Calculated properties

Formula  Method  Remark  Result
amorphous lanthanum hafnium oxide (Hf/(La+Hf) = 0.12)  r²SCAN with HSE06's shift  a learned potential made the glass  calculated E_Tauc 4.95 eV; real part of the refractive index at 633 nm 2.088
amorphous silicon zinc aluminum oxide (Zn/(Si+Zn+Al) = 0.18, Al/(Si+Zn+Al) = 0.16)  r²SCAN with HSE06's shift  a learned potential made the glass  calculated E_Tauc 5.31 eV; real part of the refractive index at 633 nm 1.555
amorphous Al67Y33 oxide  r²SCAN with HSE06's shift  a learned potential made the glass  calculated E_Tauc 5.76 eV; real part of the refractive index at 633 nm 1.786
amorphous Si78Zr22 oxynitride with 55% N  r²SCAN with HSE06's shift  a learned potential made the glass  calculated E_Tauc 3.80 eV; real part of the refractive index at 633 nm 1.958
amorphous Ge25Si8Se53Te14  r²SCAN with HSE06's shift  a learned potential made the glass; this method failed a lab check: Tauc gap, between like materials  calculated E_Tauc 1.22 eV
amorphous Si–Te–Se (9 at.% Si, 62 at.% Te and 29 at.% Se)  r²SCAN with HSE06's shift  a learned potential made the glass; this method failed a lab check: Tauc gap, between like materials  calculated E_Tauc 0.683 eV
amorphous Ge–Te–S (21 at.% Ge, 17 at.% Te and 62 at.% S)  r²SCAN with HSE06's shift  a learned potential made the glass; this method failed a lab check: Tauc gap, between like materials  calculated E_Tauc 1.57 eV
amorphous Si76Ba17B7 oxide  r²SCAN with HSE06's shift  a learned potential made the glass  calculated E_Tauc 6.51 eV; real part of the refractive index at 633 nm 1.534
amorphous germanium barium titanium bismuth oxide (Ba/(Ge+Ba+Ti+Bi) = 0.21, Ti/(Ge+Ba+Ti+Bi) = 0.09, Bi/(Ge+Ba+Ti+Bi) = 0.06)  r²SCAN with HSE06's shift  a learned potential made the glass  calculated E_Tauc 4.42 eV; real part of the refractive index at 633 nm 1.815
amorphous lanthanum hafnium oxide (Hf/(La+Hf) = 0.31)  r²SCAN with HSE06's shift  a learned potential made the glass  calculated E_Tauc 5.23 eV; real part of the refractive index at 633 nm 2.074
amorphous In37Si26Sn20Ga17 oxide  r²SCAN with HSE06's shift  a learned potential made the glass  calculated E_Tauc 2.95 eV; real part of the refractive index at 633 nm 1.903
amorphous indium zinc tin tungsten oxide (Zn/(In+Zn+Sn+W) = 0.26, Sn/(In+Zn+Sn+W) = 0.11, W/(In+Zn+Sn+W) = 0.06)  r²SCAN with HSE06's shift  a learned potential made the glass  calculated E_Tauc 2.39 eV; real part of the refractive index at 633 nm 2.108
amorphous tungsten tellurium oxide (W/(W+Te) = 0.11)  r²SCAN with HSE06's shift  a learned potential made the glass  calculated E_Tauc 3.51 eV; real part of the refractive index at 633 nm 2.209
amorphous lanthanum hafnium aluminum oxide (Hf/(La+Hf+Al) = 0.32, Al/(La+Hf+Al) = 0.29)  r²SCAN with HSE06's shift  a learned potential made the glass  calculated E_Tauc 5.70 eV; real part of the refractive index at 633 nm 1.963
amorphous Si38B34Al28 oxide  r²SCAN with HSE06's shift  a learned potential made the glass  calculated E_Tauc 6.94 eV; real part of the refractive index at 633 nm 1.484
amorphous germanium gallium oxide (Ga/(Ge+Ga) = 0.11)  r²SCAN with HSE06's shift  a learned potential made the glass  calculated E_Tauc 4.50 eV; real part of the refractive index at 633 nm 1.660
amorphous SiSrON (32.9 at.% Si, 3.7 at.% Sr, 51.4 at.% O and 12.1 at.% N)  r²SCAN with HSE06's shift  a learned potential made the glass  calculated E_Tauc 6.05 eV; real part of the refractive index at 633 nm 1.599
amorphous aluminum boron oxide (Al0.64B0.36O1.5)  r²SCAN with HSE06's shift  a learned potential made the glass  calculated E_Tauc 6.31 eV; real part of the refractive index at 633 nm 1.614
amorphous tantalum silicon gallium oxide (Si/(Ta+Si+Ga) = 0.24, Ga/(Ta+Si+Ga) = 0.05)  r²SCAN with HSE06's shift  a learned potential made the glass  calculated E_Tauc 4.83 eV; real part of the refractive index at 633 nm 1.917
amorphous titanium zirconium oxide (Ti0.71Zr0.29O2)  r²SCAN with HSE06's shift  a learned potential made the glass  calculated E_Tauc 4.12 eV; real part of the refractive index at 633 nm 2.332
amorphous As24Se76  r²SCAN with HSE06's shift  a learned potential made the glass; this method failed a lab check: Tauc gap, between like materials  calculated E_Tauc 1.50 eV
amorphous titanium lanthanum niobium oxide (La/(Ti+La+Nb) = 0.18, Nb/(Ti+La+Nb) = 0.14)  r²SCAN with HSE06's shift  a learned potential made the glass  calculated E_Tauc 4.18 eV; real part of the refractive index at 633 nm 2.299
amorphous tin gallium germanium tungsten oxide (Ga/(Sn+Ga+Ge+W) = 0.14, Ge/(Sn+Ga+Ge+W) = 0.06, W/(Sn+Ga+Ge+W) = 0.06)  r²SCAN with HSE06's shift  a learned potential made the glass  calculated E_Tauc 2.68 eV; real part of the refractive index at 633 nm 2.027
amorphous hafnium lanthanum zirconium silicon oxide (La/(Hf+La+Zr+Si) = 0.25, Zr/(Hf+La+Zr+Si) = 0.12, Si/(Hf+La+Zr+Si) = 0.1)  r²SCAN with HSE06's shift  a learned potential made the glass  calculated E_Tauc 5.53 eV; real part of the refractive index at 633 nm 2.041
amorphous Hf90Al10 oxynitride with 45% N  r²SCAN with HSE06's shift  a learned potential made the glass  calculated E_Tauc 3.40 eV; real part of the refractive index at 633 nm 2.393
amorphous zirconium titanium tellurium oxide (Zr0.38Ti0.09Te0.53O2)  r²SCAN with HSE06's shift  a learned potential made the glass  calculated E_Tauc 3.90 eV; real part of the refractive index at 633 nm 2.143
amorphous Si75B25 oxide  r²SCAN with HSE06's shift  a learned potential made the glass  calculated E_Tauc 8.29 eV; real part of the refractive index at 633 nm 1.458
amorphous germanium silicon niobium oxide (Si/(Ge+Si+Nb) = 0.19, Nb/(Ge+Si+Nb) = 0.15)  r²SCAN with HSE06's shift  a learned potential made the glass  calculated E_Tauc 5.00 eV; real part of the refractive index at 633 nm 1.645
amorphous LaZrSiON (22.3 at.% La, 13.2 at.% Zr, 5.8 at.% Si, 33.5 at.% O and 25.3 at.% N)  r²SCAN with HSE06's shift  a learned potential made the glass  calculated E_Tauc 3.20 eV; real part of the refractive index at 633 nm 2.331
amorphous hafnium aluminum niobium oxide (Al/(Hf+Al+Nb) = 0.23, Nb/(Hf+Al+Nb) = 0.05)  r²SCAN with HSE06's shift  a learned potential made the glass  calculated E_Tauc 4.74 eV; real part of the refractive index at 633 nm 2.031
amorphous SiMgON (28.1 at.% Si, 16.5 at.% Mg, 20.5 at.% O and 34.9 at.% N)  r²SCAN with HSE06's shift  a learned potential made the glass  calculated E_Tauc 4.61 eV; real part of the refractive index at 633 nm 1.867
amorphous Hf68La16Sr16 oxide  r²SCAN with HSE06's shift  a learned potential made the glass  calculated E_Tauc 5.52 eV; real part of the refractive index at 633 nm 1.994